Simulation summary

Calculations on the reaction NH3(g) → NH2* + H* (dissociative adsorption) at two bonded surface atoms (bare Si and bare Si) on otherwise H-saturated Si(110) (1.25 nm² slab cell) with rev-vdW-DF2//r²SCAN+rVV10 (remark: not checked against measurements) yield a reactant adsorption energy (negative if bound) of -1.43 eV and a reaction energy relative to the separated reactants of -2.25 eV.
With rev-vdW-DF2//r²SCAN+rVV10, we obtain for the reaction N2(g) → N2* (addition to dangling bonds; one N atom bonds to each site) at two neighbouring atoms of a step's edge (bare C and bare C) on H-precovered 4H-SiC(0001) surface with bilayer steps, bare only where the reaction needs open sites (2.62 nm² slab cell) (remark: not checked against measurements) a reactant adsorption energy (negative if bound) of -0.12 eV and a reaction energy relative to the separated reactants of 0.27 eV.
With rev-vdW-DF2//r²SCAN+rVV10, we obtain for the reaction Hf-O-H* + HfCl4 → Hf-O-HfCl3* + HCl (next cycle's ligand exchange; following O-H* + HfCl4 → O-HfCl3* + HCl and then O-HfCl3* + H2O → O-HfCl2(OH)* + HCl and then O-HfCl2(OH)* + H2O → O-HfCl(OH)2* + HCl and then O-HfCl(OH)2* + H2O → O-Hf(OH)3* + HCl; the grafted Hf is bonded to one O and one OH of the surface) on α-cristobalite SiO$_{2}$(101) with 4.9 single Si-OH groups per nm² (1.63 nm² slab cell) (remark: not checked against measurements) a reactant adsorption energy (negative if bound) of -1.68 eV, an energy change on going from the separated reactants to the separated products of -0.56 eV, a pre-desorption reaction energy, from separated reactants to adsorbed products of -0.64 eV and a ΔE$_{des}$ of the gaseous product of 0.07 eV.
Calculations on the reaction NH3(g) → NH2* + H* (dissociative adsorption) at neighbouring atoms of two dimers in one row (bare Ge and bare Ge) on adsorbate-free Si(001)-(2×1) (2.36 nm² slab cell) with HSE06-D3(BJ)//r²SCAN+rVV10 (remark: not checked against measurements; the adsorbed state is at another site) yield a reactant adsorption energy (negative if bound) of -1.67 eV.
Calculations on the reaction O-H* + SnMe4 → O-SnMe3* + CH4 (first ligand exchange) on hydroxylated wz-ZnO(0001) with 5.6 bridging OH per nm² (1.08 nm² slab cell) with ωB97M-V//r²SCAN+rVV10 (remark: not checked against measurements; the polar slab has an unscreened field) yield a reactant adsorption energy (negative if bound) of -0.64 eV, an energy change on going from the separated reactants to the separated products of -0.89 eV, a reaction energy at the most stable site found, from separated reactants to separated products of -0.99 eV, a pre-desorption reaction energy, from separated reactants to adsorbed products of -1.19 eV and a ΔE$_{des}$ of the gaseous product of 0.29 eV.
Calculations on the reaction Al(CH3)3(g) + H* → Al(CH3)2* + CH4(g) (exchange with a surface group; the molecule's C atom bonds to the surface group's H atom, and the rest of the molecule stays on the surface) at a surface N adatom on H-covered GaN(0001)-2×2 with N adatoms (1.05 nm² cell) with rev-vdW-DF2//r²SCAN+rVV10 (remark: not checked against measurements) yield a reactant adsorption energy (negative if bound) of -0.80 eV, an energy change on going from the separated reactants to the separated products of -1.21 eV, a pre-desorption reaction energy, from separated reactants to adsorbed products of -1.43 eV and a ΔE$_{des}$ of the gaseous product of 0.21 eV.
With rev-vdW-DF2//r²SCAN+rVV10, we obtain for the etch step COF2(g) → COF (on 1 Ge) + F (on 1 Ge) (COF2 breaking its C-F bond) on clean Ge(100)-p(2×2) with asymmetric dimers (periodic slab with a lateral area of 1.28 nm²) (remark: not checked against measurements) an E$_{ads}$ of the reactant (negative if bound) of -0.44 eV and a reaction energy from separated reactants to product of -1.70 eV.
Calculations on the reaction AsH3(g) → AsH2* + H* (dissociative adsorption) at the two atoms of one dimer (bare Ge and bare Ge) on Ge$_{0.875}$Sn$_{0.125}$ (001) 2x1, clean, fully strained to Ge, in-plane strain −1.9% (2.56 nm² slab cell) with r²SCAN+rVV10 (remark: not checked against measurements; one random arrangement of the alloy) yield a reactant adsorption energy (negative if bound) of -0.80 eV and a reaction energy relative to the separated reactants of -1.73 eV.
With HSE06-D3(BJ)//r²SCAN+rVV10 with a CCSD(T) cluster correction, we obtain for the etch step (*N)3Si(NH2) + HF(g) → (*N)2SiF(NH2) + *NH (HF breaking the Si-N back bond) on a-Si$_{3}$N$_{4}$ surface model with 4.3 NH$_{2}$ sites and 4.3 NH sites per nm² (four-coordinate Si site, Si-N = 1.72/1.75/1.77/1.77 Å in the initial state, 1.77 Å bond dissociates, 1.16 nm² periodic cell) (remark: not checked against measurements; one patch of a glass that a learned potential made; one site of one small amorphous model; the surface is metastable, as it has a lower form) an E$_{ads}$ of the reactant (negative if bound) of -0.83 eV.
Calculations on the ligand transfer F* + AlCl(CH3)2 → Cl* + AlF(CH3)2, which hands Cl to a top Hf atom (originally bonded to 5 F and 3 O; already with 1 Cl in place of as many F) on fluorinated monoclinic HfO2(-111), with 18.3 F per nm² (1.31 nm² cell) with r²SCAN+rVV10 (remark: not checked against measurements; the starting surface has a lower form; the surface is metastable, as it has a lower form) yield a reactant adsorption energy before reaction (negative means binding) of -1.45 eV and an energy of the adsorbed product state with respect to the separated reactants of -0.86 eV.